formula  symmetry  system  theory  remark  result
dissociation of adsorbed AlHBr$_2$ into AlHBr* and Br* on Al-terminated Al$_3$Ti(110)  -  -  RPBE//rev-vdW-DF2  -  energy barrier for the surface reaction from the adsorbed initial state 0.25 eV; E$_a$,app (from the gas-phase reactant) -1.14 eV
the gas-phase dissociation AlBr3(NHMe2) → AlBr3 + HNMe2  -  -  PBE0-D3(BJ)//ωB97X-D3(BJ)  not checked against measurements  BDE(0 K) 1.83 eV
NbSi$_2$  P6$_2$22, #180  point defect Ge$_\text{Nb}$  RPBE  not checked against measurements  formation energy above that of the most favorable Ge site, at the Nb-rich extreme where the formation energy of a native defect falls to zero 6.23 eV; formation energy above that of the most favorable Ge site, at the Si-rich extreme where the formation energy of a native defect falls to zero 0.00 eV; ΔE$_f$ relative to the most stable Ge site (midpoint chemical potentials) 3.08 eV
clean Si(100)-p(2×2) with buckled dimers  -  one impact of a neutral 5 eV F atom, incident along the normal, on a line that passes 1.79 Å from Si at the top and 0.84 Å from Si 1.4 Å below the top, slab at 0 K, depths below the host's highest atom, negative above it  r2SCAN molecular dynamics  one trajectory, not a mean  depth of the incident particle at 1.2 fs -2.81 angstrom; depth of the incident particle at 9.1 fs -2.18 angstrom; depth of the incident particle at 16.6 fs -1.55 angstrom; depth of the incident particle at 23.6 fs -0.92 angstrom; depth of the incident particle at 30.6 fs -0.30 angstrom; depth of the incident particle at 32.9 fs -0.13 angstrom
gaseous NiCl2(C2H4)  -  name: dichloro(ethylene)nickel  ωB97M-V without VV10//ωB97X-D3(BJ)  not checked against measurements  average static electronic dipole polarizability 12.0 Å^3
β-Si$_3$N$_4$(0001) with 6.0 OH/nm² and 6.0 NH/nm²  -  reaction O-H* + HfCp(OMe)3 → O-Hf(C5H5)(OMe)2* + MeOH (HfCp(OMe)3 = (cyclopentadienyl)trimethoxohafnium), 1.50 nm² cell  r2SCAN+rVV10  the slab has a lower form  d$_{TS}$(H–O) of the bond formed in the reaction 1.23 angstrom; d$_{TS}$(Hf–O) of the bond formed in the reaction 2.21 angstrom; O–H separation at the saddle point for the bond that breaks 1.17 angstrom; Hf–O separation at the saddle point for the bond that breaks 2.14 angstrom; lower bound on the imaginary frequency of the transition state 684 cm-1; ZPE contribution to the energy of the transition state measured from the separated reactants -0.03 eV
Ge–Si bond cleavage by aqueous OH⁻ in Ge(OSiH$_3$)$_2$(SiH$_3$)-SiH$_3$ (a cluster model of SiGe beneath its native oxide)  -  3 further explicit waters, etchant at 1 mol/L, associative path  r2SCAN-D4/SMD//B3LYP-D4  this method missed its lab check; rough, as its top isn't a saddle; ωB97M-V's barriers for Ge and SiGe are far above those from measured etch rates  activation free energy at 25 °C (largest rise from the reactants or any earlier minimum) 79.2 kJ mol⁻¹; log10 of the reaction rate per bond in 1/s from the Eyring equation at 25 °C with 1 M etchant -1.1
TaPd  P4/nmm  r2SCAN structure  r2SCAN + Boltzmann transport with a constant mean free path  this method missed its lab check; a component's sign depends on the scattering that is assumed; so anisotropic that a polycrystal's value can lie far from the mean  low-field ordinary Hall constant at 295 K for a field applied along the a direction (positive if hole-like) 0.443 ×10⁻¹⁰ m³/C; ordinary weak-field Hall coefficient at 295 K with the field along the c axis (negative for electron-like carriers) -0.549 ×10⁻¹⁰ m³/C; direction-averaged ordinary low-field Hall coefficient R$_H$ at 295 K (negative for electrons) 0.113 ×10⁻¹⁰ m³/C
isolated neutral He–Mg atom pair  -  lowest electronic state found, relative to the separate atoms  scalar-relativistic ωB97M-V  not checked against measurements  pair potential V(r) at r = 3.25 Å 0.033 eV
otherwise H-covered 4H-SiC(000-1) with bilayer steps  -  reaction N2(g) → N2* (addition to dangling bonds; one N atom bonds to each site) at two neighbouring atoms of a step's edge (bare Si and bare Si), 2.62 nm² cell  ωB97M-V//r2SCAN+rVV10  not checked against measurements; a structure isn't fully relaxed; its electronic state is in doubt  adsorption energy of the reactant before it reacts (negative values mean binding) -0.12 eV; reaction energy ΔE, separated reactants → product -0.67 eV
clean NiAl(110)  -  N atom (bonded to 2 C and Si, and to Al of the surface) of intact adsorbed SiH3(NEt2), coverage 1.08 per nm²  r2SCAN+rVV10  -  N–C bond length 1.49 angstrom; N–Si bond length 1.83 angstrom; N–Al bond length to the surface 2.16 angstrom; height h above the top non-H atom of the adsorbate-free slab 2.3 angstrom
ordered Hf$_{0.5}$Zr$_{0.5}$O$_2$  Cmmm, #65  point defect In$_\text{Zr}$  DFT-HSE06  a lower state may be missing; the carriers may be the host's own; a charge may not be stable; a further charge may be stable; not checked against measurements  maximum stable charge state, q$_{max}$ 1 e
hydroxylated monoclinic ZrO$_2$(001) with 7.5×10¹⁴ cm⁻² bridging OH groups  -  reaction O-Hf(NMe2)3* + H2O → O-Hf(NMe2)2(OH)* + HNMe2 (co-reactant's ligand exchange; following O-H* + Hf(NMe2)4 → O-Hf(NMe2)3* + HNMe2; the grafted Hf is bonded to two O and one OH of the surface), 1.07 nm² cell  HSE06-D3(BJ)//r2SCAN+rVV10  r2SCAN+rVV10 missed its lab check on barriers  activation energy from an intermediate 0.30 eV; E$_{TS}$ relative to separated reactants -0.81 eV; reverse barrier from an intermediate 0.47 eV; energetic span of the reaction path, desorption included (largest rise from any state to a later one) 1.08 eV
reaction Ir(EtCp)(cod)* → Ir(cyclo[C(CHCH3)CHCHCHCH])(cod)* + H* on Ir(111) precovered with 0.6 (EtCp) per nm²  -  1.61 nm² cell, cod: 1,5-cyclooctadiene  RPBE//rev-vdW-DF2  the reactant is unbound in this method, so this means little  energy barrier for the surface reaction from the adsorbed initial state 0.97 eV
bilayer of α-In2Se3-type In2S3 (fourfold side up) on α-In2Se3-type In2S3 (fourfold side down) in AbBcA CaBbC stacking  -  sites lettered from the bottom, anions in capitals  DFT (LDA)  not checked against measurements  energy relative to AbBcA BcAaB stacking 7.62 meV per unit cell; interlayer distance between facing atomic planes 2.834 angstrom; in-plane rigid-layer mode frequency 14.9 cm-1; layer-breathing phonon frequency with the layers treated as rigid 27.5 cm-1
InGaZnO$_4$ (amorphous, low density, 5.53 g/cm³)  -  In atom (bonded to 5 O; 3.04 Å from the defect) at an O vacancy (charge 0; the missing O was bonded to 3 In and 1 Ga; nearest metals In at 2.2 Å, Ga at 2.2 Å, In at 2.4 Å, In at 2.8 Å and In at 3.0 Å)  HSE06 on r2SCAN geometries  such values missed their lab check, which had only other elements; a learned potential made the glass; the sign means little, as η is near 1  ¹¹⁵In C_Q -79 MHz
the aqueous conversion of [ZnCl3(H2O)]⁻ (tetrahedral, singlet) to [ZnCl3(H2O)2]⁻ (trigonal bipyramidal, singlet)  -  balanced by liquid water  r2SCAN-D4/SMD//B3LYP-D4 with no outer waters  not checked against measurements  ΔG° at 25 °C 16.7 kJ mol⁻¹
zircon-type HfSiO$_4$  -  point defect W$_\text{i}$  DD-RSH-CAM  -  nearest-neighbor W-O distance (charge state +6) 1.73 angstrom; nearest-neighbor W-O distance (charge state +5) 1.73 angstrom; nearest-neighbor W-O distance (charge state +3) 2.01 angstrom; nearest-neighbor W-O distance (charge state +2) 2.07 angstrom; nearest-neighbor W-O distance (charge state +1) 2.13 angstrom; nearest-neighbor W-O distance (charge state 0) 2.15 angstrom
the gas-phase dissociative electron attachment e⁻ + AlH2(OMe) → AlH2⁻ + OCH3  -  -  B2GP-PLYP-D3(BJ)//ωB97X-D3(BJ)  not checked against measurements  E$_{th}$ (thermochemical, 0 K) 4.04 eV
transition state of the gas-phase oxygen transfer MoO2Br2 + CO → MoOBr2 + CO2  -  singlet path  ωB97X-D3(BJ)  -  imaginary-mode wavenumber (magnitude) 578 cm-1; Mo–C bond length (additional bond between the reactants) 2.06 angstrom; MBO(Mo–C) for the additional bond between reactants 1 and 2 0.68; Hirshfeld partial charge summed over the first reactant's atoms -0.02 e
amorphous In-Ga oxide (In:Ga = 3:1)  -  In atom (bonded to 6 O; 3.36 Å from the defect) at interstitial H (charge -1; as H on metal; nearest metals In at 1.9 Å, In at 2.0 Å, Ga at 2.8 Å, Ga at 3.2 Å and In at 3.4 Å)  DFT-r2SCAN  such values missed their lab check, which had only other elements; a learned potential made the glass; usually not the lowest form at this charge  ¹¹⁵In C_Q 159 MHz; electric-field-gradient (EFG) asymmetry η 0.73
ZrN  Fm$\bar{3}$m, #225  point defect Co$_\text{i}$  DFT-r2SCAN  -  net Bader charge of cobalt 0.15 e; Co magnetic moment 0.0 μB; Ω$_{rel}$ 14.1 Å^3; shortest Co-N interatomic distance 2.03 angstrom; shortest Co-Zr interatomic distance 2.25 angstrom
α-cristobalite SiO2(101) with 4.9 single silanols per nm²  -  band of the Si-O stretch of OH bonded to Si (mixed with the bend of OH bonded to Si; motion of the slab's own bonds; the lower in wavenumber of 2 such; 7 modes per cell), 1.6 nm² cell  rev-vdW-DF2  -  average length of the bonds undergoing the stretching vibration 1.644 angstrom
gas-phase dissociative ionization e⁻ + Si(OEt)4 → Si(OEt)3⁺ + OEt + 2 e⁻  -  -  ωB97M-V//ωB97X-D3(BJ)  not checked against measurements; a structure keeps a stray imaginary mode  E$_{th}$ (thermochemical, 0 K) 11.04 eV
gas-phase dissociative ionization e⁻ + CoCl2(OMe2) → CoCl2⁺ + Me2O + 2 e⁻  -  -  PBE0-D3(BJ)//ωB97X-D3(BJ)  not checked against measurements  E$_{th}$ (thermochemical, 0 K) 11.24 eV
rutile TiO$_2$  -  point defect V$_\text{Ti}$, charge -3, spin 1/2, about C1 symmetry, nucleus: Ti with 6 O at 1.75 to 2.14 Å, 1.98 Å from the atom with the most spin  r2SCAN on HSE06 geometries  this charge is never the stable one; in a test radical the isotropic part was over 25% off the all-electron value  ⁴⁷Ti isotropic hyperfine coupling constant 6.40 MHz; titanium-47 axial hyperfine parameter b, defined by A∥ = a + 2b 0.26 MHz
clean Mo(110)  -  reaction H2O → OH* + H* (dissociative adsorption), 1.12 nm² cell  transition-state theory on r2SCAN+rVV10  this method missed its lab check on barriers  log10(k/s⁻¹) from the adsorbed state at 100 °C 9.6; log10(k/s⁻¹) from the adsorbed state at 200 °C 10.1; log10(k/s⁻¹) from the adsorbed state at 300 °C 10.5; log10(k/s⁻¹) from the adsorbed state at 400 °C 10.7
the reaction SiBr3I* → SiBr3* + I* on Si-terminated tetragonal WSi2(112)  -  -  harmonic transition-state theory on RPBE//rev-vdW-DF2  an adsorbate has partly split; the reactant is unbound in this method, so this means little  log₁₀ of the forward rate constant k$_f$ (s⁻¹) at 200 °C 9.1; log₁₀ of the forward rate constant k$_f$ (s⁻¹) at 300 °C 9.6; log₁₀ of the forward rate constant k$_f$ (s⁻¹) at 400 °C 10.0
clean Cu(111)  -  surface Cu atom (bonded to 9 Cu, and to C of the adsorbate; 0.1 Å above the adsorbate-free surface's top heavy atom; one of 2 alike) beside intact adsorbed W(CO)6, coverage 1.14 per nm²  r2SCAN ΔSCF on r2SCAN+rVV10 geometries  its lab check passed, but had no case like this; at best metastable, as a reacted form is lower  Cu 2p3/2 core-level binding energy relative to E$_F$ (calibrated against one experimental peak) 933.39 eV; binding energy offset of the copper 2p3/2 photoemission peak from the substrate's own peak 0.59 eV; initial-state contribution to the Cu 2p3/2 core-level shift relative to the substrate peak 0.81 eV; final-state (screening) contribution to the Cu 2p3/2 binding energy shift from the substrate line -0.22 eV
Ru  P6$_3$/mmc, #194  hop of a single Cr impurity into an adjacent Ru vacancy, 2.7 Å jump with fractional vector 1, 1, 0  DFT-r2SCAN  not checked against measurements  migration barrier 1.44 eV
non-crystalline In–Ga–Zn oxide with [In]:[Ga]:[Zn] = 2:2:1  -  O atom (bonded to 3 In and 1 Ga at 1.84 to 2.34 Å), defect-free, quenched sample 7  HSE06 on r2SCAN geometries  such values missed their lab check; a learned potential made the glass  ¹⁷O C_Q -2.46 MHz
RuSi  Pm$\bar{3}$m, #221  F$_\text{i}$ diffusion, at the highest saddle for diffusion in three dimensions, F next to 1 Si and 2 Ru  DFT-r2SCAN  -  energy ħω of the lower of the two F modes transverse to the diffusion path (frozen lattice) 35 meV; energy ħω of the higher of the two F modes transverse to the diffusion path (frozen lattice) 70 meV